Calculated properties

compound & space group & case & theory & remark & conductivity relative to bulk at the same constant relaxation time \\
\hline
copper dialuminide (CuAl2) & I4/mcm & freestanding nanowire (growth direction [100], diameter 1.35 nm), 60 atoms per unit cell, composition Al40Cu20, T = 300 K, transport along the wire axis & r2SCAN & not checked against measurements; partly reconstructed from the ideal cut & 0.180 \\